Calculated properties

Crystal, Space group, Case, Functional, Remark, Result
a parallel bilayer of CdBr2 in AbC BcA stacking, -, "sites lettered from the bottom, anions in capitals", r2SCAN+rVV10, not checked against measurements, interlayer sliding energy measured from the AbC AbC registry -0.38 meV per unit cell
adlayer of MeCp on Al-terminated D023-ZrAl3(110), -, supercell area of 1.47 nm², rev-vdW-DF2, not checked against measurements, mean energy of formation per adsorbate from CH4(g) and H2(g) at 0.7 per nm² 5.29 eV; mean energy of formation per adsorbate from CH4(g) and H2(g) at 1.4 per nm² 5.30 eV; mean energy of formation per adsorbate from CH4(g) and H2(g) at 2.0 per nm² 5.31 eV; mean energy of formation per adsorbate from CH4(g) and H2(g) at 2.7 per nm² 5.43 eV; mean energy of formation per adsorbate from CH4(g) and H2(g) at 4.1 per nm² 5.77 eV; mean energy of formation per adsorbate from CH4(g) and H2(g) at 4.8 per nm² 6.18 eV
reaction CH3OH* → CH3* + OH* on Ru(0001) precovered with 2.9 tmm per nm², -, "1.02 nm² cell, tmm: trimethylenemethane", rev-vdW-DF2, not checked against measurements, reaction energy for separately adsorbed reactants and products -0.55 eV
amorphous indium gallium zinc oxide with an atomic ratio of In:Ga:Zn = 1:1:4, -, "Zn atom (bonded to 4 O; 2.60 Å from the defect) at interstitial H (charge -1; as a hydroxyl; nearest metals Zn at 2.3 Å, Zn at 2.5 Å, Zn at 2.5 Å, Zn at 2.6 Å and Ga at 2.9 Å)", HSE06 on r2SCAN geometries, "such values missed their lab check; a learned potential made the glass; it may ionize in a larger cell; metals trap two of the electrons, and in HSE06 such forms are almost never as stable as charge +1; includes a lasting rearrangement of the glass", ⁶⁷Zn quadrupole coupling constant (C_Q) -16.9 MHz
otherwise H-covered GaN(0001)-2×2 with N adatoms, -, "reaction OH* + H* → H2O(g) (recombinative desorption) at an adatom and the nearest rest atom (N-H and Ga-OH), 1.05 nm² cell", ωB97M-V//r2SCAN+rVV10, r2SCAN+rVV10 missed its lab check on barriers; other bonds change too; the saddle may be that of another motion, reverse barrier from the adsorbed products 2.72 eV; overall energy barrier including desorption (largest rise from any state to a later one) 3.70 eV
MoS2, -, "struck Mo lattice atom, 2H, atom with 6 S neighbours, 150-atom supercell, 0 K, lattice constants from r2SCAN+rVV10, PKA direction ≈3° from [10-10], 65° from the direction to a bonded neighbour, path passing 1.4 Å from the Mo atom 2.8 Å along it, one MD run with a 51.4 eV PKA", r2SCAN molecular dynamics, -, distance of the primary knock-on atom (PKA) from its initial position at 763.47 fs 4.74 Å; distance of the primary knock-on atom (PKA) from its initial position at 1144.77 fs 4.03 Å
gaseous Hf(EtCp)(NMe2), -, name: (dimethylamido)(ethylcyclopentadienyl)hafnium, binary-encounter-Bethe (BEB) theory on G0W0 levels//ωB97X-D3(BJ), not checked against measurements; spin-contaminated, "k_iz (Maxwellian, T_e = 2 eV) 4e-15 m³/s; k_iz (Maxwellian, T_e = 3 eV) 1.7e-14 m³/s; k_iz (Maxwellian, T_e = 5 eV) 7.2e-14 m³/s; k_iz (Maxwellian, T_e = 10 eV) 2.8e-13 m³/s"
amorphous indium-gallium oxide (1:5 In:Ga), -, "Ga atom (bonded to 5 O; to 4 O without the defect; 3.76 Å from the defect) at an O vacancy with two H 4.0 and 5.8 Å away (charge +2; as one H on metal and a hydroxyl; the missing O was bonded to 3 Ga; the metals nearest to the vacant site are Ga at 2.1 Å, Ga at 2.2 Å, Ga at 2.6 Å, Ga at 2.8 Å and Ga at 3.0 Å)", r2SCAN, such values missed their lab check; a learned potential made the glass; includes a lasting rearrangement of the glass, C_Q(⁷¹Ga) 15.9 MHz; asymmetry parameter η of the electric field gradient tensor 0.83
adsorbate-free β-Ga2O3(010), -, "C atom (bonded to 3 H and N; 2.3 Å above the adsorbate-free surface's top heavy atom) of intact adsorbed HfCp(NMe2)3, coverage 0.73 × 10¹⁴ cm⁻²", HSE06 ΔSCF on r2SCAN+rVV10 geometries, "its lab check passed, but had no case like this; the surface is metastable, as it has a lower form; partly dissociated, with a bond stretched by over 18%; a bond of the surface opens", "C 1s core ionization energy (relative to the vacuum level of the surface with no adsorbate, calibrated using one experimental peak) 290.52 eV"
fluorinated monoclinic HfO2(-111) surface with 18.3 F atoms per nm², -, "one impact of a neutral 35 eV Ar atom, normal-incidence trajectory aimed 0.1 Å off the highest atom (F), 0.08 Å from F at height 1.8 Å above the top and 0.69 Å from top-level Hf, slab at 0 K, depths from the highest host atom, positive downward", r2SCAN molecular dynamics, "one trajectory, not a mean", nearest-neighbor distance of the projectile at t = 82.7 fs 2.95 Å; nearest-neighbor distance of the projectile at t = 124 fs 3.46 Å; nearest-neighbor distance of the projectile at t = 166 fs 3.61 Å
"GaSe homobilayer, both layers in the same orientation, stacked AbbA AbbA", -, "out-of-plane pressure of 1 GPa, stacking labeled bottom to top, anions in uppercase", HSE06-D3(BJ) on r2SCAN+rVV10 geometries, "not checked against measurements; sensitive to the layer spacing, which this method didn't relax", relative energy (enthalpy) with respect to AbbA BccB stacking 152.64 meV per unit cell
ZnEt₂ on the pristine InAs(110) surface, -, "intact molecule, surface coverage 0.64 nm^-2", RPBE-D3//r2SCAN+rVV10, the same calculation in r2SCAN+rVV10 missed its lab check, "E_slab+ads − E_slab − E_ads,free -0.77 eV"
"hydroxylated α-Al2O3(0001), with 15.3 bridging OH per nm²", -, "reaction O-Al(OMe)2* + H2O → O-Al(OH)(OMe)* + MeOH (co-reactant's ligand exchange; following O-H* + Al(OMe)3 → O-Al(OMe)2* + MeOH; the grafted Al is bonded to one O and two OH of the surface), 1.37 nm² cell", r2SCAN+rVV10, -, zero-point energy correction to the activation barrier from the adsorbed state -0.09 eV; zero-point energy of the transition state relative to that of the isolated reactants 0.03 eV; ΔZPE of adsorption prior to reaction 0.12 eV; ZPE correction to the reaction energy from separated reactants to separated products 0.06 eV
a single W adatom on Mo(110) under 3% of biaxial compression, -, -, transition-state theory on RPBE with r2SCAN+rVV10's prefactor, not checked against measurements, hopping rate per path in the easiest direction at 25 °C 8.7 s⁻¹; hopping rate per path in the easiest direction at 100 °C 1600 s⁻¹; hopping rate per path in the easiest direction at 250 °C 620000 s⁻¹; hopping rate per path in the easiest direction at 400 °C 1.7e+07 s⁻¹
H-terminated 4H-SiC(0001) (one H per top Si atom) after adsorption of 12.2 H per nm², -, "removal of one surface atom as SiH4(g), 0.98 nm² supercell", HSE06//r2SCAN+rVV10, "not checked against measurements; a rebuilt layer, which a real surface needn't reach; an upper bound; on the hexagonally stacked one of this polytype's two terraces", "energy required for removal at the least strongly held site found, any ligands being taken from the surface 0.32 eV"
rock-salt PbS, -, "point defect Ta_Pb, Δμ_i = 0 for all elements, relative to the elemental phases", r2SCAN+rVV10 with HSE06 band edges, not checked against measurements, formation energy ΔE_f with the Fermi level at the center of the bandgap -0.77 eV; preferred defect charge q with the electron chemical potential at mid-gap 3 e
NbC, No. 225, N_i diffusion, r2SCAN+rVV10 on rescaled r2SCAN geometries, not checked against measurements; the barrier differs much at the rougher settings that chose the path, migration barrier for 3D diffusion without ZPE correction 1.03 eV; E_m for 3D diffusion (incl. r2SCAN ZPE) 0.98 eV
cleavage of the Si–O bond by aqueous HF2⁻ in the SiF3-OSi(OH)F2 cluster model of SiO2, -, "3 additional explicit water molecules, 1 M etchant, associative mechanism", r2SCAN-D4/SMD//B3LYP-D4, this method missed its lab check, "ΔG(INT1, adduct) at 25 °C relative to separated reactants -52.7 kJ/mol"
amorphous indium gallium zinc oxide with an atomic ratio of In:Ga:Zn = 3:1:1, -, "O atom (bonded to 1 In and 2 Ga; 2.60 Å from the defect) at an O vacancy with one H 2.8 Å away (charge -1; as H on metal; the missing O was bonded to 3 In and 1 Ga; the metals nearest to the vacant site are Ga at 1.4 Å, In at 2.0 Å, In at 2.5 Å, In at 3.6 Å and Ga at 3.9 Å)", LAK on r2SCAN geometries, "such values missed their lab check; a learned potential made the glass; metals trap two of the electrons, and in HSE06 such forms are almost never as stable as charge +1", ¹⁷O quadrupolar coupling constant C_Q 5.76 MHz
α-cristobalite SiO2 (101) with silanol number α_OH = 4.9 nm⁻² (single silanols), -, "Sr atom (bonded to 10 C, and to 3 O of the surface) of intact adsorbed SrCp2, coverage 0.61 × 10¹⁴ cm⁻²", r2SCAN ΔSCF on r2SCAN+rVV10 geometries, not checked against measurements, core-level Sr 3d5/2 binding-energy shift (relative to Sr bonded to 10 C in gaseous SrCp2) -1.36 eV; initial-state part of the Sr 3d5/2 shift (relative to Sr bonded to 10 C in gaseous SrCp2) -0.71 eV; final-state (screening) part of the Sr 3d5/2 shift (relative to Sr bonded to 10 C in gaseous SrCp2) -0.65 eV
elementary step Mo(CO)2* + * → Mo(CO)* + CO* on Si-terminated Mo5Si3(110), -, -, rev-vdW-DF2, "this method missed its lab check; only an estimate, as no saddle converged", activation barrier relative to the adsorbed reactant 0.67 eV
amorphous indium-gallium oxide (2:1 In:Ga), -, "O atom (bonded to 3 In at 2.07 to 2.24 Å), sample 5, generated by quenching, no defect introduced", r2SCAN with semicore states, "such values missed their lab check; a learned potential made the glass; the sign means little, as η is near 1", ¹⁷O quadrupolar coupling constant C_Q -5.16 MHz
monoclinic ZrO2, -, "Cl_O–Ca_Zr pair, charge -2, spin 1/2, on the O site with 3 Zr at a mean 2.09 Å, about C1 symmetry, nucleus: Zr with 7 O at 2.06 to 2.29 Å, 5.56 Å from the atom with the most spin", HSE06, "hardly checked against measurements for such a metal; the orbital term is left out, and may be large; the isotropic part lacks core polarization", anisotropic component (A∥ − A_iso)/2 of the ⁹¹Zr hyperfine tensor 0.33 MHz
"SiH3(NMe2) adsorbed on fluorinated rutile SnO2(110), with 4.7 terminal F and 4.7 bridging F per nm²", -, "coverage 0.78 per nm², reacted: its Si on 2 F, rearranged, and in the adsorbate 1 Si-H bond opened and 1 N-H bond formed", r2SCAN+rVV10, "not checked against measurements; electrons probably enter the slab's conduction band, so it's sensitive to the cell and method; depends on the slab's thickness; other products may be lower", "adsorption energy with surface reaction, referenced to the gas-phase molecule (exothermic negative) -2.90 eV"
polar Pca2_1 ZrO2(111) slab between the (0001) faces of two rhenium electrodes shorted together, -, "6-cation-layer monodomain film, sharp interfaces, hcp Re electrodes strained to the film lattice, P referenced to cubic fluorite", TASK on r2SCAN+rVV10 geometries, not checked against measurements, internal electric field along the film normal (positive along the polarization) -1.7 MV/cm
reaction Ni(iPr-dad)2* → Ni(CH3CH(CH3)NCHCHNC(CH3)CH3)(iPr-dad)* + H* on Al/Ni-terminated NiAl(110) precovered with 8.5 H per nm², -, "1.64 nm² cell, iPr-dad: 1,4-diisopropyl-1,4-diazabutadiene", harmonic transition-state theory on rev-vdW-DF2, "this method missed its lab check on clean surfaces' barriers; any barrier to entering the layer is left out; may be too fast, as any rise to the separated fragments isn't counted", "log10(reaction probability per collision from the gas) at 300 °C, site blocking by the layer ignored -4.4"
C impurity at the Sigma 11 (113) symmetric tilt boundary about [1-10] in fcc Ag, -, "most favorable segregation site, 1 solute per 0.70 nm²", r2SCAN, -, closest C-Ag separation at the solute atom 2.26 Å; QTAIM charge of the C solute -0.77 e; carbon solute atomic volume from Voronoi analysis 11.2 Å^3
the intermediate in the aqueous cleavage of the Si-N bond of Si(CH3)(NH2)2-NHSiH3 (a cluster model of SiCN) by OH⁻ with N(CH3)4⁺, -, "3 further explicit waters, etchant at 1 mol/L, its parts already together, associative path; at this point: adduct", B3LYP-D4/C-PCM, -, "d(Si–N) for the bond to the leaving group 1.768 Å; new-bond length d(Si–O) 1.873 Å; ∠(new bond, bond to LG) 84 deg"
AlH2F(a) → AlHF(a) + H(a) on RuAl(110)-Al/Ru, -, -, r2SCAN+rVV10//rev-vdW-DF2, this method puts whole depositions too far uphill; the slab's lower magnetic state isn't used, reaction energy for separately adsorbed reactants and products 0.03 eV
single oxygen vacancy near the interface between (100)-oriented orthorhombic HfO2 and the amorphous Al2O3 beneath it, -, "site in the amorphous Al2O3 film, 4.2 Å off interface 1, CN = 3 (Al)", HSE06, one site in one model; a metastable level; not converged with the cell's size; a lower structure may be missing; this method missed its lab check; includes rebonding, "vertical transition level ε_v(+2 → +1) above the orthorhombic HfO2 valence band maximum 5.81 eV; Franck-Condon shift in the final state of the +2 → +1 charge transition 1.88 eV; vertical transition level ε_v(+1 → +2) above the orthorhombic HfO2 valence band maximum 1.37 eV; Franck-Condon shift in the final state of the +1 → +2 charge transition 2.56 eV; offset ΔQ of the potential energy minima in the configuration coordinate diagram, +2/+1 11.5 amu^½ Å"
a free-standing (001) film of 6 cation layers cut from polar orthorhombic (Pca21) ZrO2, -, "polar axis c, 1×2 cell, with 2 × (OH⁻ added on the positive face and H⁺ added on the negative face), doped with 1 Mg for Zr and 1 O vacancy per 53 Å² cell, dopants in the middle layers", r2SCAN+rVV10, not checked against measurements; the doped film is only metastable; includes a rearrangement of a face; sensitive to the arrangement of H; its sign can depend on which middle layer the dopants took, doping-induced change in the vacuum level difference (positive polar surface minus negative polar surface) -1.38 eV
protonolysis reaction BBr3(g) + CH3CH2OH(g) → BBr2OCH2CH3(g) + HBr(g), -, -, PW6B95-D3(BJ)//ωB97X-D3(BJ), the same calculation in ωB97M-V missed its lab check on activation energies, enthalpy barrier at 298 K with respect to the free reactants on the singlet potential energy surface 6.2 kJ/mol